Relaxed structures from a DFT study of SiCl4 adsorbed on Si-terminated NbSi2(10-12) precovered with 3.9 CH3O per nm²

They can include metastable forms and reference structures, such as a clean host or a free molecule. Learned potentials proposed many of the starting structures, and made any amorphous part.

A slab (C6Cl4H18Nb27O6Si61), relaxed in rev-vdW-DF2 with the first 45 atoms held:
122
Lattice="14.3393 0 0 -4.658 10.7008 0 0 0 27.5" pbc="T T F"
Si 10.837 1.617 6
Si 6.56 2.243 6.037
Si -0.275 5.184 6
Si 9.787 5.81 6.037
Si 2.952 8.751 6
Si -1.325 9.377 6.037
Si 13.782 0.504 6.487
Si 2.67 4.071 6.487
Si 5.897 7.638 6.487
Nb 8.364 0.541 6.881
Si 4.105 1.081 6.863
Nb 11.592 4.108 6.881
Si 7.332 4.648 6.863
Nb 0.479 7.674 6.881
Si 10.559 8.215 6.863
Nb 0.284 2.986 7.313
Nb 3.511 6.553 7.313
Nb 6.738 10.12 7.313
Nb 1.702 0.082 7.744
Nb 4.929 3.648 7.744
Nb 8.156 7.215 7.744
Si 9.119 3.031 7.763
Si -1.993 6.598 7.763
Si 1.234 10.165 7.763
Si 12.238 1.901 8.138
Si 1.126 5.468 8.138
Si 4.353 9.035 8.138
Si 6.803 2.023 8.588
Si 2.526 2.649 8.626
Si 10.03 5.59 8.588
Si 5.753 6.216 8.626
Si -1.082 9.157 8.588
Si 8.981 9.783 8.626
Si 9.748 0.911 9.076
Si -1.364 4.478 9.076
Si 1.863 8.045 9.076
Nb 4.331 0.947 9.47
Si 0.071 1.487 9.451
Nb 7.558 4.514 9.47
Si 3.298 5.054 9.451
Nb 10.785 8.081 9.47
Si 6.525 8.621 9.451
Nb 10.589 3.393 9.901
Nb -0.523 6.96 9.901
Nb 2.704 10.526 9.901
Nb 12.002 0.497 10.303
Si 5.098 3.438 10.316
Nb 0.89 4.065 10.306
Si 8.325 7.005 10.317
Nb 4.117 7.631 10.304
Si -2.788 10.572 10.315
Si 8.222 2.294 10.704
Si 11.449 5.861 10.705
Si 0.337 9.427 10.701
Si 2.715 2.434 11.232
Si 12.831 3.074 11.168
Si 5.941 6 11.231
Si 1.719 6.638 11.163
Si 9.168 9.567 11.229
Si 4.946 10.206 11.168
Si 5.716 1.343 11.729
Si 8.942 4.909 11.732
Si -2.172 8.475 11.726
Nb 0.29 1.398 12.01
Nb 3.516 4.964 12.011
Nb 6.743 8.531 12.009
Si 10.45 1.865 12.144
Si -0.664 5.431 12.149
Si 2.568 8.997 12.144
Nb 3.354 0.232 12.416
Nb 6.579 3.8 12.422
Nb 9.804 7.368 12.423
Si 12.247 0.188 12.941
Nb 7.964 0.831 12.875
Si 1.136 3.759 12.948
Nb 11.19 4.398 12.875
Si 4.36 7.329 12.943
Nb 0.075 7.969 12.87
Si 4.225 2.779 13.153
Si 7.448 6.346 13.152
Si -3.662 9.915 13.15
Si 8.882 3.131 13.495
Si -2.233 6.701 13.496
Si 1.001 10.265 13.488
Si 12.784 2.496 13.557
Si 1.68 6.082 13.553
Si 4.915 9.645 13.563
O 3.66 1.595 14.292
O 6.872 5.182 14.306
O 10.097 8.757 14.306
O 6.568 0.442 14.674
O 9.797 4.014 14.673
O -1.328 7.616 14.656
H 5.077 5.686 15.245
H 1.894 2.076 15.292
H 8.308 9.245 15.266
C 2.932 1.775 15.51
C 6.111 5.399 15.499
C 9.351 8.983 15.507
H 2.933 0.814 16.047
H 10.618 2.594 15.975
C 10.111 3.572 15.999
H -0.415 6.336 16.027
C -1.028 7.25 16.006
H 2.7 9.685 15.956
C 2.223 10.678 15.993
H 3.428 2.545 16.124
H 6.102 4.455 16.066
H 6.582 6.193 16.1
H 9.373 8.052 16.094
H 9.816 9.8 16.083
H 7.578 0.698 16.444
H 10.782 4.318 16.45
H -0.462 8.077 16.46
H 9.181 3.498 16.588
H -1.965 7.086 16.563
H 1.297 10.627 16.589
Cl -0.259 3.514 16.766
Cl 2.496 5.364 17.109
Si 1.067 4.298 18.096
Cl 1.958 2.792 19.15
Cl 0.083 5.54 19.385

A slab (C6Cl4H18Nb27O6Si61), relaxed in rev-vdW-DF2 with the first 45 atoms held:
122
Lattice="14.3393 0 0 -4.658 10.7008 0 0 0 27.5" pbc="T T F"
Si 10.837 1.617 6
Si 6.56 2.243 6.037
Si -0.275 5.184 6
Si 9.787 5.81 6.037
Si 2.952 8.751 6
Si -1.325 9.377 6.037
Si 13.782 0.504 6.487
Si 2.67 4.071 6.487
Si 5.897 7.638 6.487
Nb 8.364 0.541 6.881
Si 4.105 1.081 6.863
Nb 11.592 4.108 6.881
Si 7.332 4.648 6.863
Nb 0.479 7.674 6.881
Si 10.559 8.215 6.863
Nb 0.284 2.986 7.313
Nb 3.511 6.553 7.313
Nb 6.738 10.12 7.313
Nb 1.702 0.082 7.744
Nb 4.929 3.648 7.744
Nb 8.156 7.215 7.744
Si 9.119 3.031 7.763
Si -1.993 6.598 7.763
Si 1.234 10.165 7.763
Si 12.238 1.901 8.138
Si 1.126 5.468 8.138
Si 4.353 9.035 8.138
Si 6.803 2.023 8.588
Si 2.526 2.649 8.626
Si 10.03 5.59 8.588
Si 5.753 6.216 8.626
Si -1.082 9.157 8.588
Si 8.981 9.783 8.626
Si 9.748 0.911 9.076
Si -1.364 4.478 9.076
Si 1.863 8.045 9.076
Nb 4.331 0.947 9.47
Si 0.071 1.487 9.451
Nb 7.558 4.514 9.47
Si 3.298 5.054 9.451
Nb 10.785 8.081 9.47
Si 6.525 8.621 9.451
Nb 10.589 3.393 9.901
Nb -0.523 6.96 9.901
Nb 2.704 10.526 9.901
Nb 12.003 0.497 10.303
Si 5.097 3.437 10.318
Nb 0.89 4.065 10.305
Si 8.324 7.005 10.316
Nb 4.117 7.631 10.303
Si -2.787 10.572 10.317
Si 8.221 2.294 10.703
Si 11.448 5.861 10.704
Si 0.339 9.429 10.703
Si 2.715 2.433 11.231
Si 12.831 3.073 11.168
Si 5.938 6 11.232
Si 1.718 6.638 11.162
Si 9.171 9.568 11.229
Si 4.947 10.205 11.17
Si 5.717 1.339 11.725
Si 8.941 4.91 11.731
Si -2.173 8.476 11.726
Nb 0.29 1.399 12.01
Nb 3.515 4.966 12.01
Nb 6.745 8.531 12.007
Si 10.452 1.863 12.145
Si -0.665 5.431 12.148
Si 2.565 9.003 12.15
Nb 3.358 0.232 12.421
Nb 6.575 3.798 12.426
Nb 9.802 7.369 12.422
Si 12.249 0.185 12.941
Nb 7.964 0.834 12.877
Si 1.135 3.762 12.945
Nb 11.188 4.397 12.874
Si 4.357 7.334 12.942
Nb 0.072 7.965 12.868
Si 7.447 6.346 13.149
Si 4.224 2.782 13.15
Si -3.66 9.916 13.152
Si 8.88 3.133 13.491
Si -2.236 6.701 13.493
Si 0.998 10.261 13.501
Si 12.781 2.494 13.558
Si 1.683 6.086 13.553
Si 4.924 9.648 13.569
O 3.667 1.604 14.309
O 6.872 5.195 14.317
O 10.098 8.756 14.306
O 6.643 0.353 14.671
O 9.793 4.012 14.672
O -1.329 7.61 14.656
H 1.861 2.126 15.215
H 5.055 5.654 15.237
H 8.308 9.244 15.266
C 2.881 1.812 15.488
C 6.105 5.445 15.5
C 9.351 8.981 15.507
H 6.05 2.011 15.775
C 6.374 0.968 15.928
H 2.84 0.859 16.037
H 10.605 2.583 15.971
C 10.107 3.566 15.996
H -0.482 6.248 15.993
H 6.529 6.306 16.043
C -1.016 7.21 15.994
H 3.357 2.584 16.114
H 6.157 4.545 16.132
H 9.372 8.049 16.092
H 9.816 9.796 16.084
H 10.785 4.306 16.446
H -0.369 7.984 16.433
H 5.587 0.409 16.457
H 7.303 0.952 16.518
H 9.179 3.5 16.588
H -1.947 7.121 16.579
Cl -0.258 3.456 16.799
Cl 2.458 5.37 17.1
Si 1.062 4.283 18.11
Cl 1.992 2.807 19.171
Cl 0.06 5.516 19.393

A slab (C6Cl4H18Nb27O6Si61), relaxed in rev-vdW-DF2 with the first 45 atoms held:
122
Lattice="14.3393 0 0 -4.658 10.7008 0 0 0 27.5" pbc="T T F"
Si 10.837 1.617 6
Si 6.56 2.243 6.037
Si -0.275 5.184 6
Si 9.787 5.81 6.037
Si 2.952 8.751 6
Si -1.325 9.377 6.037
Si 13.782 0.504 6.487
Si 2.67 4.071 6.487
Si 5.897 7.638 6.487
Nb 8.364 0.541 6.881
Si 4.105 1.081 6.863
Nb 11.592 4.108 6.881
Si 7.332 4.648 6.863
Nb 0.479 7.674 6.881
Si 10.559 8.215 6.863
Nb 0.284 2.986 7.313
Nb 3.511 6.553 7.313
Nb 6.738 10.12 7.313
Nb 1.702 0.082 7.744
Nb 4.929 3.648 7.744
Nb 8.156 7.215 7.744
Si 9.119 3.031 7.763
Si -1.993 6.598 7.763
Si 1.234 10.165 7.763
Si 12.238 1.901 8.138
Si 1.126 5.468 8.138
Si 4.353 9.035 8.138
Si 6.803 2.023 8.588
Si 2.526 2.649 8.626
Si 10.03 5.59 8.588
Si 5.753 6.216 8.626
Si -1.082 9.157 8.588
Si 8.981 9.783 8.626
Si 9.748 0.911 9.076
Si -1.364 4.478 9.076
Si 1.863 8.045 9.076
Nb 4.331 0.947 9.47
Si 0.071 1.487 9.451
Nb 7.558 4.514 9.47
Si 3.298 5.054 9.451
Nb 10.785 8.081 9.47
Si 6.525 8.621 9.451
Nb 10.589 3.393 9.901
Nb -0.523 6.96 9.901
Nb 2.704 10.526 9.901
Nb 12.003 0.497 10.302
Si 5.097 3.437 10.318
Nb 0.89 4.065 10.305
Si 8.325 7.005 10.316
Nb 4.118 7.631 10.303
Si -2.787 10.572 10.317
Si 8.221 2.294 10.703
Si 11.448 5.861 10.704
Si 0.339 9.429 10.703
Si 2.714 2.433 11.231
Si 12.831 3.073 11.168
Si 5.938 6 11.232
Si 1.718 6.639 11.162
Si 9.17 9.568 11.229
Si 4.947 10.205 11.17
Si 5.717 1.34 11.725
Si 8.941 4.909 11.731
Si -2.173 8.476 11.726
Nb 0.29 1.398 12.01
Nb 3.514 4.966 12.01
Nb 6.745 8.531 12.007
Si 10.452 1.863 12.146
Si -0.665 5.431 12.148
Si 2.565 9.003 12.15
Nb 3.358 0.232 12.421
Nb 6.575 3.798 12.426
Nb 9.803 7.369 12.422
Si 12.248 0.187 12.94
Nb 7.964 0.834 12.877
Si 1.133 3.763 12.944
Nb 11.189 4.398 12.875
Si 4.356 7.336 12.941
Nb 0.072 7.965 12.868
Si 7.448 6.346 13.15
Si 4.224 2.782 13.15
Si -3.661 9.915 13.151
Si 8.88 3.133 13.492
Si -2.235 6.7 13.495
Si 0.998 10.262 13.501
Si 12.784 2.496 13.558
Si 1.683 6.086 13.553
Si 4.927 9.652 13.57
O 3.666 1.605 14.31
O 6.871 5.196 14.317
O 10.096 8.757 14.306
O 6.643 0.353 14.672
O 9.794 4.014 14.671
O -1.327 7.613 14.654
H 1.856 2.116 15.216
H 5.054 5.676 15.227
H 8.299 9.237 15.257
C 2.879 1.812 15.489
C 6.099 5.449 15.496
C 9.344 8.984 15.503
H 6.045 2.014 15.77
C 6.375 0.973 15.927
H 2.846 0.859 16.041
H 10.594 2.588 15.981
C 10.106 3.576 15.999
H -0.447 6.303 16.019
H 6.533 6.299 16.049
C -1.022 7.241 16.001
H 3.348 2.589 16.113
H 6.132 4.544 16.122
H 9.37 8.056 16.095
H 9.8 9.807 16.076
H 10.794 4.312 16.44
H -0.416 8.046 16.444
H 5.592 0.412 16.461
H 7.305 0.964 16.514
H 9.179 3.526 16.592
H -1.959 7.117 16.57
Cl -0.232 3.507 16.792
Cl 2.497 5.399 17.108
Si 1.085 4.327 18.111
Cl 1.998 2.847 19.183
Cl 0.085 5.571 19.384

A slab (C6Cl4H18Nb27O6Si61), relaxed in rev-vdW-DF2 with the first 45 atoms held:
122
Lattice="14.3393 0 0 -4.658 10.7008 0 0 0 27.5" pbc="T T F"
Si 10.837 1.617 6
Si 6.56 2.243 6.037
Si -0.275 5.184 6
Si 9.787 5.81 6.037
Si 2.952 8.751 6
Si -1.325 9.377 6.037
Si 13.782 0.504 6.487
Si 2.67 4.071 6.487
Si 5.897 7.638 6.487
Nb 8.364 0.541 6.881
Si 4.105 1.081 6.863
Nb 11.592 4.108 6.881
Si 7.332 4.648 6.863
Nb 0.479 7.674 6.881
Si 10.559 8.215 6.863
Nb 0.284 2.986 7.313
Nb 3.511 6.553 7.313
Nb 6.738 10.12 7.313
Nb 1.702 0.082 7.744
Nb 4.929 3.648 7.744
Nb 8.156 7.215 7.744
Si 9.119 3.031 7.763
Si -1.993 6.598 7.763
Si 1.234 10.165 7.763
Si 12.238 1.901 8.138
Si 1.126 5.468 8.138
Si 4.353 9.035 8.138
Si 6.803 2.023 8.588
Si 2.526 2.649 8.626
Si 10.03 5.59 8.588
Si 5.753 6.216 8.626
Si -1.082 9.157 8.588
Si 8.981 9.783 8.626
Si 9.748 0.911 9.076
Si -1.364 4.478 9.076
Si 1.863 8.045 9.076
Nb 4.331 0.947 9.47
Si 0.071 1.487 9.451
Nb 7.558 4.514 9.47
Si 3.298 5.054 9.451
Nb 10.785 8.081 9.47
Si 6.525 8.621 9.451
Nb 10.589 3.393 9.901
Nb -0.523 6.96 9.901
Nb 2.704 10.526 9.901
Nb 12.002 0.498 10.303
Si 5.098 3.438 10.316
Nb 0.89 4.064 10.303
Si 8.324 7.005 10.316
Nb 4.117 7.631 10.303
Si -2.787 10.572 10.315
Si 8.222 2.294 10.703
Si 11.449 5.86 10.704
Si 0.338 9.427 10.704
Si 2.714 2.434 11.23
Si 12.83 3.073 11.168
Si 5.941 6 11.23
Si 1.718 6.639 11.168
Si 9.167 9.567 11.229
Si 4.945 10.205 11.17
Si 5.715 1.342 11.73
Si 8.941 4.91 11.732
Si -2.169 8.474 11.728
Nb 0.289 1.399 12.008
Nb 3.516 4.965 12.009
Nb 6.744 8.532 12.01
Si 10.451 1.865 12.146
Si -0.662 5.432 12.146
Si 2.566 8.999 12.146
Nb 3.353 0.234 12.419
Nb 6.578 3.8 12.421
Nb 9.806 7.367 12.42
Si 12.245 0.197 12.941
Nb 7.963 0.831 12.874
Si 1.132 3.764 12.94
Nb 11.19 4.398 12.876
Si 4.36 7.333 12.94
Nb 0.077 7.965 12.876
Si 4.223 2.78 13.15
Si -3.657 9.917 13.142
Si 7.446 6.347 13.154
Si 8.882 3.131 13.493
Si -2.231 6.698 13.493
Si 0.997 10.265 13.492
Si 12.804 2.515 13.562
Si 1.687 6.08 13.563
Si 4.918 9.648 13.569
O 3.644 1.616 14.303
O 6.859 5.181 14.301
O 10.107 8.753 14.293
O 6.568 0.446 14.673
O 9.796 4.006 14.68
O -1.322 7.585 14.671
H 5.023 5.567 15.216
H 8.308 9.255 15.228
H 1.854 2.107 15.261
C 2.894 1.831 15.503
C 6.079 5.393 15.483
C 9.343 8.973 15.482
H 10.628 2.542 15.927
C 10.122 3.518 15.987
H -0.523 6.168 15.991
H 6.471 6.262 16.033
C -1.025 7.15 16.003
H 9.342 8.029 16.048
H 2.727 9.71 15.961
C 2.225 10.691 15.994
H 2.903 0.89 16.074
H 3.365 2.632 16.095
H 6.161 4.488 16.105
H 9.811 9.771 16.081
H 7.56 0.728 16.449
H 10.798 4.248 16.457
H -0.354 7.894 16.455
H 9.197 3.423 16.581
H -1.961 7.086 16.583
H 1.298 10.617 16.585
Cl 6.568 8.717 17.819
Cl 8.654 6.16 18.278
Si 7.952 7.904 19.07
Cl 9.506 9.201 19.305
Cl 7.102 7.526 20.88
